{"formula": "Ir(SH)S", "sg": "R3m", "xc": "r2SCAN+rVV10", "electron density of states mass [m_e]": 1.7, "effective density of conduction states at 300 K [per cm³]": 5.5e+19, "distance to the next conduction band [eV]": 1.37, "hole mass [m_e]": 1.0, "hole density of states mass [m_e]": 4.4, "effective density of valence states at 300 K [per cm³]": 2.3e+20}
{"formula": "TiFeLaSrO₆", "sg": "#216", "xc": "r2SCAN+U", "electron density of states mass [m_e]": 6.2, "effective density of conduction states at 300 K [per cm³]": 3.9e+20, "distance to the next conduction band of its spin [eV]": 0.01, "hole mass [m_e]": 1.2, "hole density of states mass [m_e]": 3.0, "effective density of valence states at 300 K [per cm³]": 1.3e+20}
{"formula": "PaI₂Br", "sg": "#44", "xc": "r2SCAN+rVV10", "electron density of states mass [m_e]": 2.9, "effective density of conduction states at 300 K [per cm³]": 1.2e+20, "distance to the next conduction band of its spin [eV]": 0.00, "hole mass [m_e]": 34, "hole density of states mass [m_e]": 19, "effective density of valence states at 300 K [per cm³]": 2e+21}
{"formula": "UCaNa₂Cl₈", "sg": "#10", "xc": "r2SCAN+U", "electron density of states mass [m_e]": 13, "effective density of conduction states at 300 K [per cm³]": 1.2e+21, "distance to the next conduction band of its spin [eV]": 0.00, "distance to the conduction bottom of the other spin [eV]": 0.93, "hole mass [m_e]": 35, "hole density of states mass [m_e]": 9.0}
{"formula": "MnAlBr6", "sg": "C2/m", "xc": "r2SCAN+U+rVV10", "electron density of states mass [m_e]": 3.7, "effective density of conduction states at 300 K [per cm³]": 1.8e+20, "distance to the next conduction band of its spin [eV]": 2.78, "hole mass [m_e]": 8.1, "hole density of states mass [m_e]": 9.1, "effective density of valence states at 300 K [per cm³]": 6.9e+20}
{"formula": "Y₂NaSbO₆", "sg": "#146", "xc": "DFT-r2SCAN", "electron density of states mass [m_e]": 0.55, "effective density of conduction states at 300 K [per cm³]": 1e+19, "distance to the next conduction band [eV]": 2.35, "hole mass [m_e]": 10, "hole density of states mass [m_e]": 24, "effective density of valence states at 300 K [per cm³]": 2.9e+21}
{"formula": "InPbCl₃", "sg": "#148", "xc": "r2SCAN+rVV10", "electron density of states mass [m_e]": 2.3, "effective density of conduction states at 300 K [per cm³]": 8.6e+19, "distance to the next conduction band [eV]": 0.30, "hole mass [m_e]": 3.6, "hole density of states mass [m_e]": 4.4, "effective density of valence states at 300 K [per cm³]": 2.3e+20}
{"formula": "KVH₂P₂O₆", "sg": "#36", "xc": "r2SCAN+U", "electron density of states mass [m_e]": 7.1, "effective density of conduction states at 300 K [per cm³]": 4.7e+20, "distance to the next conduction band of its spin [eV]": 0.00, "distance to the conduction bottom of the other spin [eV]": 1.27, "hole mass [m_e]": 3.4, "hole density of states mass [m_e]": 3.3}
{"formula": "NdPr₄N₅", "sg": "#79", "xc": "DFT-r2SCAN", "electron density of states mass [m_e]": 0.17, "effective density of conduction states at 300 K [per cm³]": 1.7e+18, "distance to the next conduction band [eV]": 1.30, "hole mass [m_e]": 0.47, "hole density of states mass [m_e]": 1.9, "effective density of valence states at 300 K [per cm³]": 6.4e+19}
{"formula": "FeNaCsO₃", "sg": "#63", "xc": "r2SCAN+U", "electron density of states mass [m_e]": 12, "effective density of conduction states at 300 K [per cm³]": 1.1e+21, "distance to the next conduction band of its spin [eV]": 0.00, "hole mass [m_e]": 6.1, "hole density of states mass [m_e]": 11, "effective density of valence states at 300 K [per cm³]": 8.7e+20}
{"formula": "MoAgNaCl₆", "sg": "#163", "xc": "r2SCAN+U", "electron density of states mass [m_e]": 2.0, "effective density of conduction states at 300 K [per cm³]": 7.3e+19, "distance to the next conduction band of its spin [eV]": 0.00, "distance to the conduction bottom of the other spin [eV]": 1.32, "hole mass [m_e]": 2.3, "hole density of states mass [m_e]": 4.3}
{"formula": "NaRbB₂Cl₈", "sg": "#166", "xc": "r2SCAN+rVV10", "electron density of states mass [m_e]": 1.3, "effective density of conduction states at 300 K [per cm³]": 3.5e+19, "distance to the next conduction band [eV]": 0.17, "hole mass [m_e]": 4.6, "hole density of states mass [m_e]": 12, "effective density of valence states at 300 K [per cm³]": 1e+21}
{"formula": "Cr₂Li₃Na₃F₁₂", "sg": "#230", "xc": "r2SCAN+U", "electron density of states mass [m_e]": 13, "effective density of conduction states at 300 K [per cm³]": 1.2e+21, "distance to the next conduction band of its spin [eV]": 0.00, "distance to the conduction bottom of the other spin [eV]": 0.84, "hole density of states mass [m_e]": 20, "effective density of valence states at 300 K [per cm³]": 2.2e+21}
{"formula": "TiOCl₃", "sg": "#4", "xc": "r2SCAN+rVV10", "electron density of states mass [m_e]": 4.8, "effective density of conduction states at 300 K [per cm³]": 2.7e+20, "distance to the next conduction band [eV]": 0.00, "hole mass [m_e]": 19, "hole density of states mass [m_e]": 18, "effective density of valence states at 300 K [per cm³]": 1.9e+21}
{"formula": "K2Sn(SO4)2", "sg": "R-3m", "xc": "DFT-r2SCAN", "electron density of states mass [m_e]": 2.5, "effective density of conduction states at 300 K [per cm³]": 9.7e+19, "distance to the next conduction band [eV]": 0.90, "hole mass [m_e]": 2.3, "hole density of states mass [m_e]": 7.4, "effective density of valence states at 300 K [per cm³]": 5e+20}
{"formula": "Cs2Hg3Ge2S8", "sg": "P-1", "xc": "r2SCAN+rVV10", "electron density of states mass [m_e]": 0.37, "effective density of conduction states at 300 K [per cm³]": 5.7e+18, "distance to the next conduction band [eV]": 0.42, "hole mass [m_e]": 1.8, "hole density of states mass [m_e]": 2.3, "effective density of valence states at 300 K [per cm³]": 8.9e+19}